At the HSE06 on r2SCAN+rVV10 geometries level, NaTaO$_{3}$ perovskite (epitaxial (111) film, +2% in-plane biaxial strain, P21/c symmetry) (remark: not checked against measurements) shows a theoretical bandgap of 4.11 eV. According to r²SCAN, antipolar Pbca-ZrO$_{2}$ with 3.12% of the host cations replaced by barium and 3.12% by molybdenum (zero stress, one Zr$_{30}$BaMoO$_{64}$ special quasirandom structure (SQS)) (remark: not checked against measurements) has a smallest of the three pseudocubic lattice parameters of 5.066 Å, an intermediate pseudocubic lattice parameter of 5.121 Å and a longest edge of the pseudocubic cell of 5.284 Å. According to r2SCAN+rVV10, the reaction O-WCl4* + AlEt3 → O-WEtCl3* + AlEt2Cl (ligand swap with a co-reactant; following O-H* + WCl5 → O-WCl4* + HCl; the grafted W is bonded to one O and one OH of the surface) on α-cristobalite SiO$_{2}$(101) surface with a single-silanol density of 4.9 nm⁻² (surface supercell of 1.63 nm²) has a QTAIM (Bader) charge of the reacting W atom at the transition state of 2.36 e, a QTAIM (Bader) charge of the reacting Cl atom at the transition state of -0.75 e, a QTAIM (Bader) charge of the reacting Al atom at the transition state of 2.35 e and a QTAIM (Bader) charge of the reacting C atom at the transition state of -0.49 e. At the HISS level, a nearest-neighbor V$_{Si}$–Sb$_{Si}$ pair in zinc-blende Si$_{0.5}$Ge$_{0.5}$ (ordered alloy, total magnetic moment 0 μB for q = +1 and 1 μB for q = 0) (remark: the same atoms are lower as another defect; a lower electronic state was found; the spin is unsure; such values missed their lab check) shows a ΔE$_{rel}$ at q = +1, initial geometry q = 0 of 0.13 eV, a Huang-Rhys parameter for charge state +1, from the relaxed geometry of charge state 0 of 10, an effective vibrational quantum ħΩ at charge +1 along the generalized coordinate Q between charge states +1 and 0 of 13 meV, a ΔE$_{rel}$ at q = 0, initial geometry q = +1 of 0.14 eV, a Huang-Rhys parameter for charge state 0, from the relaxed geometry of charge state +1 of 11 and an effective vibrational quantum ħΩ at charge 0 along the generalized coordinate Q between charge states +1 and 0 of 13 meV. According to HSE06 on r2SCAN+rVV10 geometries, a suspended 6-cation-layer-thick membrane cut parallel to the (101) plane of polar orthorhombic HfO$_{2}$ (Pmn2_1) (Miller indices on a 3.4 × 5.1 × 3.8 Å lattice, 1 H$_{2}$O per 26 Å² cell on each face, face names set by the polarization of the unrelaxed cut) (remark: the same calculation in r2SCAN+rVV10 missed its lab check; the film left that phase as it relaxed, and what it became depends on the search; rough, as the bare film leaves this phase) has an adsorption energy per H$_{2}$O relative to the bare film (negative if favorable) of -1.367 eV. At the rev-vdW-DF2 level, Ni(CH3NC(CH3)NCH2)(Me-amd) adsorbed on Ni/Si-terminated NiSi(010) (axes b < a < c) (Me-amd: N,N'-dimethylacetamidinate) (remark: this method missed its lab check; the surface itself rearranges) shows a formation energy relative to Ni(s), CH$_{4}$(g), NH$_{3}$(g) and H$_{2}$(g) of 5.57 eV. According to HSE06, P on Se's site in free-standing monolayer WSe2 (2H) under 2% biaxial compression (remark: depends on the cell's size; a lower bound, as the guest's own compounds aren't counted; not checked against measurements) has an E$_{form}$ (neutral), W-rich, P from black P of 0.64 eV and an E$_{form}$ (neutral), Se-rich, P from black P of 1.59 eV. According to r²SCAN, an O atom (bonded to 1 Ga and 2 Zn; 2.17 Å from the defect) at interstitial H (charge -1; as a hydroxyl; nearest metals Ga at 2.3 Å, Zn at 2.6 Å, Zn at 2.7 Å, Ga at 2.7 Å and Ga at 3.4 Å) in amorphous Ga-Zn mixed oxide with a molar Ga-to-Zn ratio of 1:5 (remark: such values missed their lab check; a learned potential made the glass; metals trap two of the electrons, and in HSE06 such forms are almost never as stable as charge +1) has a NQCC C_Q for ¹⁷O of 4.70 MHz and an EFG asymmetry parameter η of 0.64. According to r²SCAN, an O atom (neighbours Ga at 2.00 Å (which has 4 O), In at 2.15 Å (5 O), In at 2.24 Å (6 O), In at 2.39 Å (6 O); 2.19 Å from the defect) at an O vacancy (charge +2; the missing O was bonded to 1 In and 3 Ga; nearest metals Ga at 2.2 Å, Ga at 2.3 Å, Ga at 2.3 Å, In at 2.7 Å and Ga at 3.0 Å) in amorphous In-Ga mixed oxide with a molar In-to-Ga ratio of 1:1 (remark: not checked against measurements; a learned potential made the glass; without the cell's charged background, about 0.2 eV higher per unit of positive charge; with the core hole its sign may differ) has an initial-state O 1s core-level shift (CLS) from the mean O binding energy in the defect-free film of 0.53 eV and an initial-state O 1s core-level binding energy shift relative to the same atom in the defect-free structure of 0.84 eV. According to r²SCAN, an O atom (bonded to 4 In and 1 Zn; to 3 In and 1 Zn without the defect; 3.40 Å from the defect) at an O vacancy holding one H (charge -1; as H on metal; the missing O was bonded to 3 In and 1 Zn; nearest metals In at 1.8 Å, In at 2.3 Å, Zn at 2.7 Å, In at 3.7 Å and In at 3.8 Å) in amorphous In-Zn mixed oxide with a molar In-to-Zn ratio of 2:1 (remark: such values missed their lab check; a learned potential made the glass; it may ionize in a larger cell; metals trap two of the electrons, and in HSE06 such forms are almost never as stable as charge +1) has a NQCC C_Q for ¹⁷O of -1.42 MHz and an EFG asymmetry parameter η of 0.32. According to r2SCAN-D4//ωB97X-D3(BJ), an intermediate of the gas-phase protolysis HfI4 + (CH3)2NNH2 → Hf(CH3N(CH3)NH)I3 + HI (S = 0, reacting bonds present: only the original H-N and the newly formed Hf-N) (remark: not checked against measurements) has a relative enthalpy ΔH at 298 K (isolated reactants taken as zero) of -11.8 kJ mol⁻¹. According to PBEsol ΔSCF on r2SCAN+rVV10 geometries, a C atom (in a molecule with no bond to the surface; bonded to 3 H and C) of intact adsorbed butanal on hydroxylated α-Al$_{2}$O$_{3}$(0001) surface with 15.3 bridging OH groups per nm² (at a coverage of 0.73/nm²) (remark: not checked against measurements) has a core-level C 1s binding-energy shift (relative to C bonded to 3 H and C in gaseous butanal) of -1.04 eV. According to rev-vdW-DF2, the reaction AlCpCl2* → AlCpCl* + Cl* on Al/Cu-terminated η2-CuAl(001) (axes b < c < a) (remark: this method puts whole depositions too far uphill) has an energy change of the surface reaction, each species adsorbed on its own of 0.40 eV. According to r2SCAN+rVV10, an O vacancy in the near-interface region of SiO$_{2}$ on polar-face GaN (1.1 Å into the amorphous SiO2 from interface 2, the N face, (000-1), of GaN against SiO2, total charge 0, reaction: Si-Si + HF → Si-F + H-Si) (remark: one path at one site in one model; not checked against measurements) has an energy of the final state relative to the initial state of -0.02 eV. According to r2SCAN with half a core hole, an O atom (of a hydroxyl; neighbours Ga at 1.86 Å (which has 4 O), In at 2.11 Å (6 O); H at 1.023 Å; 1.02 Å from the defect) at interstitial H (charge +1; as a hydroxyl; nearest metals Ga at 2.3 Å, In at 2.6 Å, In at 2.7 Å, In at 2.9 Å and In at 2.9 Å) in In-Ga-Zn oxide (amorphous, 2:3:1 metal atomic ratio) (remark: such values missed their lab check; a learned potential made the glass) has an O K-edge onset energy relative to that of the same atom in the defect-free cell of 1.33 eV and an E$_{centroid}$(with defect) − E$_{centroid}$(without defect) for the same atom's O K-edge absorption of 1.39 eV. At the r²SCAN level, interstitial Ru in a-SiCN:H with 21 at.% H (q = -1, ensemble mean over amorphous models, lowest-energy site in each) (remark: the glass is a bond-switching model; the guest binds to a flaw of the glass in some cells) shows a net atomic charge of Ru from Bader analysis of -0.12 e. According to HSE06, C$_{i}$ in beta-Ga$_{2}$O$_{3}$ (charge +1, spin 1/2, about C1 symmetry, nucleus: Ga with 6 O at 1.93 to 2.08 Å, 3.2 Å from the atom with the most spin) (remark: this charge is never the stable one) has a nuclear quadrupole coupling constant (NQCC) of gallium-69 of 19.0 MHz, an EFG asymmetry parameter η of 0.68, a net spin within the atom's Voronoi cell of 0.012 electrons, a site-projected net spin of s character (PAW sphere) of 0.007 electrons, a p-projected spin magnetization within the atom's PAW sphere of 0.006 electrons and an integrated d spin density inside the atomic PAW sphere of 0.002 electrons. At the HSE06 on r2SCAN geometries level, a Ga atom (bonded to 5 O and 1 H; to 5 O without the defect; 1.72 Å from the defect) at interstitial H (charge -1; as H on metal; nearest metals Zn at 1.7 Å, Ga at 1.7 Å, Zn at 2.7 Å, Zn at 3.0 Å and Zn at 3.1 Å) in amorphous Ga-Zn mixed oxide with a molar Ga-to-Zn ratio of 1:2 (remark: such values missed their lab check; a learned potential made the glass; usually not the lowest form at this charge) shows a NQCC C_Q for Ga-71 of 16.2 MHz. At the r2SCAN on HSE06 geometries level, a nearest-neighbor V$_{In}$–N$_{O}$ pair in InGaZnO$_{4}$ (P2/m, no. 10) (Ga and Zn ordered in rows, charge +1, spin 1/2, on the In site with 6 O at a mean 2.19 Å and the O site with 1 Ga and 3 In at a mean 2.15 Å, about C1 symmetry, nucleus: Zn with 4 O at 1.93 to 2.16 Å, 3.84 Å from the atom with the most spin) shows a quadrupole coupling constant of ⁶⁷Zn of 30.2 MHz and a net spin within the atom's Voronoi cell of 0.003 electrons. According to r²SCAN, an O atom (bonded to 1 In and 3 Zn; 3.35 Å from the defect) at interstitial H (charge +1; as a hydroxyl; nearest metals Zn at 2.4 Å, Zn at 2.4 Å, Zn at 2.5 Å, Zn at 2.6 Å and In at 2.8 Å) in amorphous In-Zn mixed oxide with a molar In-to-Zn ratio of 1:2 (remark: not checked against measurements; a learned potential made the glass; without the cell's charged background, about 0.2 eV higher per unit of positive charge; with the core hole its sign may differ) has an initial-state O 1s core-level shift (CLS) from the mean O binding energy in the defect-free film of 0.01 eV and an initial-state O 1s core-level binding energy shift relative to the same atom in the defect-free structure of 0.04 eV. At the PBEsol ΔSCF on HSE06 geometries level, a Si atom (bonded to 2 Si at 2.33 to 2.36 Å and 2 Ge at 2.39 to 2.43 Å; 3.9 Å from the defect's centre; 4.9 Å into the Si0.5Ge0.5 from the interface) at a Si vacancy (charge -1; spin moment 1 μB; 7.7 Å into the Si0.5Ge0.5 from the interface) in a stack of coherently strained Si$_{0.5}$Ge$_{0.5}$ on (001) silicon (remark: atoms' shifts narrowly missed their lab check; one small model of the interface; the mean of any spin-split line; the frozen core made Si's shifts 12% too large in test molecules) shows a Si 2p XPS peak shift towards higher binding energy from the mean peak position inside defect-free Si$_{0.5}$Ge$_{0.5}$ of -0.35 eV. According to ωB97M-V with measured sublimation enthalpies and rev-vdW-DF2's formation energy of the solid, the reaction Cu(P(CH3)3)(acac)(g) + 2.806 Al(CH3)3(g) → CuAl2(s) + 0.8056 Al(acac)(CH3)2(g) + P(CH3)3(g) + 0.4861 CH2CCHCCH(g) + 7/18 CO(g) + 119/24 CH4(g) (acac: acetylacetonate) (remark: this method missed its lab check) has a reaction enthalpy at 298 K of -2.11 eV. At the r2SCAN+rVV10 level, a gain peak (mostly the antisymmetric deformation of CH3 bonded to C; the lower in wavenumber of 2 such) in the infrared difference spectrum (after less before, reacting groups only, field normal to the surface, 20 cm-1 line width) of the step Ru(dmbd)(CO)3 → Ru(dmbd)(CO)2* + CO* (dmbd = 2,3-dimethylbutadiene) on bare Al(111) (1.1 nm² cell) (remark: not checked against measurements; the product may have lower forms) shows an increase in infrared intensity per cell (equivalent single line of the same height) of 6.7 km/mol. According to rev-vdW-DF2, the reaction Al(CH3)* → Al* + CH3* on Al/Ir-terminated IrAl(110) precovered with 9.8 Al per nm² (A = 1.02 nm²) (remark: this method puts whole depositions too far uphill; an adsorbed state may be short-lived; the search may have missed a lower arrangement of the layer) has an energy change of the surface reaction, each species adsorbed on its own of -0.22 eV. According to PBEsol on HSE06 geometries, a nearest-neighbor V$_{O}$–Sc$_{Hf}$ pair in ordered Hf$_{0.5}$Zr$_{0.5}$O$_{2}$ (Pc, no. 7) (polar orthorhombic phase, Hf and Zr in alternate (001) planes, charge 0, spin 1/2, on the O site with 2 Hf and 1 Zr at a mean 2.11 Å, about C1 symmetry, nucleus: Sc with 6 O at 2.11 to 2.29 Å, part of the defect, 3.91 Å from the atom with the most spin) (remark: transition-metal guests' couplings missed their lab check) has an isotropic ⁴⁵Sc hyperfine coupling constant A$_{iso}$ of 88.1 MHz and an anisotropic hyperfine constant b of ⁴⁵Sc (A∥ = a + 2b) of 12.3 MHz. According to RPBE//rev-vdW-DF2, the reaction AlH3F* → AlH3* + F* on Al/Ru-terminated RuAl(110) (remark: the top lies below the separated reactants or products) has an activation barrier relative to the adsorbed reactant of 0.47 eV. At the r2SCAN on r2SCAN+rVV10 geometries level, a C atom (bonded to 2 H, N and C) of intact adsorbed EtNH2 on pristine NiAl(110) (at a coverage of 1.08/nm²) (remark: the hole is probably overscreened in this small cell) shows a final-state Bader charge of C, including the core-hole charge of -0.78 e and an increase in the adsorbate's Bader electron population with the core hole (an overestimate of the charge transfer) of 0.35. At the harmonic transition-state theory on RPBE//rev-vdW-DF2 level, scission of surface-bound RuH$_{2}$(PF$_{3}$)$_{4}$ into surface-bound RuH$_{2}$(PF$_{3}$)$_{3}$ and PF$_{3}$ on Ru(0001) predosed with O to 7.5 atoms/nm² (A = 1.59 nm²) (remark: an adsorbed state may be short-lived; it may split as it lands; an earlier saddle may be higher; may be too fast, as any rise to the separated fragments isn't counted; further bonds break past the saddle; the reactant is unbound in this method, so this means little) shows a log10(k$_{f}$/s⁻¹) at 200 °C of 11.5, a log10(k$_{f}$/s⁻¹) at 300 °C of 11.7 and a log10(k$_{f}$/s⁻¹) at 400 °C of 11.8. At the optB86b-vdW on r2SCAN geometries level, Mg migration by the vacancy mechanism in IrSi (Pnma) (on Si's site, paired with a vacancy of Si, axes b < a < c, rich limits set by the pure elements or spontaneous vacancies, ignoring other compounds) (remark: the same calculation in r2SCAN missed its lab check; an upper bound; diffusion in real samples may be far faster) shows a diffusion activation energy at the equilibrium vacancy concentration under Ir-rich conditions of 3.13 eV and a diffusion activation energy at the equilibrium vacancy concentration under Si-rich conditions of 4.43 eV. At the r2SCAN+rVV10 level, a perovskite-type SrZrO$_{3}$/BaZrO$_{3}$ superlattice with (111) interfaces (3/1 cation-plane stacking, zero stress, P21 symmetry, pseudocubic a ≤ b ≤ c) (remark: not checked against measurements; the cell is polar, so this may be a frozen ferroelectric's response) shows an ionic polarization P$_{ion}$ (nominal charges) of 1.3 μC/cm². According to HSE06-D3(BJ)//r2SCAN+rVV10 with a CCSD(T) cluster correction, the etch step (*Ge)2(*GeH)Ge(OH) + HF(g) + HF(g) → (*Ge)2(*GeH)GeF + HF(g) + H2O(g) (HF replacing OH, with a second HF as the proton's relay) on slab of Ge(100)-(2×1) with one OH and one H bonded to every dimer, OH lining one side of the row and H the other (Ge site (starting bonds O 1.80, Ge 2.44, Ge 2.45, Ge 2.52 Å) whose 1.80 Å bond is broken, cell area 1.28 nm²) (remark: r2SCAN+rVV10 missed its lab check on barriers) has a barrier height ΔE‡ above the adsorbed pre-reaction complex of 0.80 eV, a ΔE$_{TS}$ vs. isolated reactants of -0.65 eV, a reverse activation energy relative to the adsorbed products of 0.42 eV and a ΔE$_{overall}$ (maximum of later-state minus earlier-state energy, incl. desorption) of 1.25 eV. At the r2SCAN+rVV10 level, the reaction H(g) + NH2* → NH* + H2(g) (abstraction by a radical) at a surface Si atom on otherwise H-passivated 4H-SiC(0001) (with an H-terminated Si neighbour, 0.98 nm² supercell) (remark: not checked against measurements) shows an adsorption energy of the reactant before it reacts (negative values mean binding) of -0.09 eV, an energy of the adsorbed products relative to the separated reactants, before desorption of 0.25 eV and a desorption energy of the gaseous product of 0.04 eV.